Calculated properties

## Hf$_{0.5}$Zr$_{0.5}$O$_2$:(Sr,W) in the polar Pca2₁ phase, on 3.12% and 3.12% of cation sites respectively, stress-free, one Hf$_{15}$Zr$_{15}$SrWO$_{64}$ SQS, homogeneous ferroelectric reversal along the tetragonal-mediated path
r2SCAN+rVV10 results
remark: this method missed its lab check; probably an upper bound; real films switch at far lower fields
intrinsic E$_c$ from the steepest slope of the path (forward): 10.2 MV/cm
E$_c$,int from the path's maximum slope, backward direction: 10.4 MV/cm

## polar Pca2₁ HfO$_2$ containing Lu on 6.25% of cation sites together with compensating O-site vacancies on 1.56% of O sites, -2% biaxially strained (001) film, disorder represented by a single Hf$_{30}$Lu$_2$O$_{63}$ SQS, concerted polarization flip along the tetragonal pathway
LDA results
remark: the same calculation in r2SCAN+rVV10 missed its lab check; real films switch at far lower fields
intrinsic E$_c$ from the steepest slope of the path (forward): 14.0 MV/cm
E$_c$,int from the path's maximum slope, backward direction: 12.0 MV/cm

## HfO$_2$:(Ba,Ta) in the polar Pca2₁ phase, on 6.25% and 12.5% of cation sites respectively, stress-free, one Hf$_{26}$Ta$_4$Ba$_2$O$_{64}$ SQS, homogeneous ferroelectric reversal along the tetragonal-mediated path
r2SCAN+rVV10 results
remark: this method missed its lab check; the tetragonal structure is no minimum here, so the path may pass by others; real films switch at far lower fields
intrinsic E$_c$ from the steepest slope of the path (forward): 14.5 MV/cm
E$_c$,int from the path's maximum slope, backward direction: 15.6 MV/cm

## ZrO$_2$:(Ca,Nb) in the polar Pca2₁ phase, on 3.12% and 6.25% of cation sites respectively, zero stress, one Zr$_{29}$Nb$_2$CaO$_{64}$ SQS supercell, coherent switching, oxygen moving across the cation planes, Pbcm pathway
r2SCAN+rVV10 results
remark: this method missed its lab check; real films switch at far lower fields
intrinsic E$_c$ from the steepest slope of the path (forward): 13.9 MV/cm
E$_c$,int from the path's maximum slope, backward direction: 14.1 MV/cm

## polar orthorhombic (Pca21) Hf0.5Zr0.5O2, (011) film at 0% biaxial strain, one quasi-random Hf16Zr16O64 cell, uniform polarization reversal with oxygen crossing the cation planes, through Pbcm
r2SCAN results
remark: the same calculation in r2SCAN+rVV10 missed its lab check; real films switch at far lower fields
intrinsic E$_c$ from the steepest slope of the path (forward): 16.6 MV/cm
E$_c$,int from the path's maximum slope, backward direction: 16.7 MV/cm

## polar orthorhombic (Pca21) ZrO2, (011) film at 0% biaxial strain, uniform polarization reversal through the tetragonal structure
PBEsol results
remark: the same calculation in r2SCAN+rVV10 missed its lab check; real films switch at far lower fields
intrinsic E$_c$ from the steepest slope of the path (forward): 10.6 MV/cm
E$_c$,int from the path's maximum slope, backward direction: 10.7 MV/cm

## HfO$_2$:(La,Nb) in the polar Pca2₁ phase, on 6.25% and 6.25% of cation sites respectively, 0% biaxially strained (001) film, disorder represented by a single Hf$_{28}$La$_2$Nb$_2$O$_{64}$ SQS, concerted polarization flip along the tetragonal pathway
LDA results
remark: the same calculation in r2SCAN+rVV10 missed its lab check; real films switch at far lower fields
intrinsic E$_c$ from the steepest slope of the path (forward): 12.5 MV/cm
E$_c$,int from the path's maximum slope, backward direction: 13.8 MV/cm

## wurtzite Zn$_{0.67}$Mg$_{0.33}$O in which Li replaces 8.33% of the cations and 4.17% of the O sites are left vacant for charge compensation, no applied stress, one quasirandom Zn$_{28}$Mg$_{16}$Li$_4$O$_{46}$ supercell, single-domain homogeneous reversal by way of the h-BN-type structure
r2SCAN results
remark: the same calculation in r2SCAN+rVV10 missed its lab check; real films switch at far lower fields
intrinsic E$_c$ from the steepest slope of the path (forward): 11.3 MV/cm
E$_c$,int from the path's maximum slope, backward direction: 9.5 MV/cm

## polar Pca2₁ HfO$_2$ containing Gd on 6.25% of cation sites together with compensating O-site vacancies on 1.56% of O sites, film orientation (111), biaxial strain 0%, one Hf$_{30}$Gd$_2$O$_{63}$ SQS, switching path: uniform, polar ↔ spacer layer swap
r2SCAN+rVV10 results
remark: this method missed its lab check; real films switch at far lower fields
intrinsic E$_c$ from the steepest slope of the path (forward): 14.7 MV/cm
E$_c$,int from the path's maximum slope, backward direction: 10.2 MV/cm

## wurtzite-structure AlN containing 16.7 at.% magnesium and 16.7 at.% zirconium relative to total cations, film orientation (0001), biaxial strain +2%, one Al$_{32}$Mg$_8$Zr$_8$N$_{48}$ SQS, switching path: uniform, via layered hexagonal
PBEsol results
remark: the same calculation in r2SCAN+rVV10 missed its lab check; real films switch at far lower fields
intrinsic E$_c$ from the steepest slope of the path (forward): 12.9 MV/cm
E$_c$,int from the path's maximum slope, backward direction: 12.3 MV/cm

## polar Pca2₁ HfO$_2$ containing La on 6.25% of cation sites together with compensating O-site vacancies on 1.56% of O sites, film orientation (001), biaxial strain -2%, one Hf$_{30}$La$_2$O$_{63}$ SQS, switching path: uniform, polar ↔ spacer layer swap
r2SCAN results
remark: the same calculation in r2SCAN+rVV10 missed its lab check; real films switch at far lower fields
intrinsic E$_c$ from the steepest slope of the path (forward): 15.5 MV/cm
E$_c$,int from the path's maximum slope, backward direction: 7.6 MV/cm

## polar orthorhombic Hf$_{0.5}$Zr$_{0.5}$O$_2$ (Pca2₁) with N on 3.12% of anion sites, charge-compensated by vacancies on 1.56% of O sites, +2% biaxially strained (111) film, disorder represented by a single Hf$_{16}$Zr$_{16}$O$_{61}$N$_2$ SQS, concerted polarization flip along the tetragonal pathway
r2SCAN results
remark: the same calculation in r2SCAN+rVV10 missed its lab check; real films switch at far lower fields
intrinsic E$_c$ from the steepest slope of the path (forward): 8.7 MV/cm
E$_c$,int from the path's maximum slope, backward direction: 6.4 MV/cm

## wurtzite-structure AlN containing 4.17 at.% strontium and 4.17 at.% titanium relative to total cations, no applied stress, one quasirandom Al$_{44}$Sr$_2$Ti$_2$N$_{48}$ supercell, single-domain homogeneous reversal by way of the h-BN-type structure
PBEsol results
remark: the same calculation in r2SCAN+rVV10 missed its lab check; real films switch at far lower fields
intrinsic E$_c$ from the steepest slope of the path (forward): 25.6 MV/cm
E$_c$,int from the path's maximum slope, backward direction: 26.1 MV/cm

## polar orthorhombic (Pca21) HfO2 with Ca on 3.12% of the cation sites and Mo on 3.12% of the cation sites, stress-free, one quasi-random Hf30CaMoO64 cell, uniform polarization reversal with the polar and spacer layers swapping roles
r2SCAN results
remark: the same calculation in r2SCAN+rVV10 missed its lab check; another path to the same state is lower; real films switch at far lower fields
intrinsic E$_c$ from the steepest slope of the path (forward): 17.6 MV/cm
E$_c$,int from the path's maximum slope, backward direction: 12.6 MV/cm

## wurtzite-structure ZnO with 2.08% cation-site occupancy by zirconium and 2.08% charge-compensating metal-site vacancies, no applied stress, one quasirandom Zn$_{46}$ZrO$_{48}$ supercell, single-domain homogeneous reversal by way of the h-BN-type structure
PBEsol results
remark: the same calculation in r2SCAN+rVV10 missed its lab check; real films switch at far lower fields
intrinsic E$_c$ from the steepest slope of the path (forward): 15.4 MV/cm
E$_c$,int from the path's maximum slope, backward direction: 16.3 MV/cm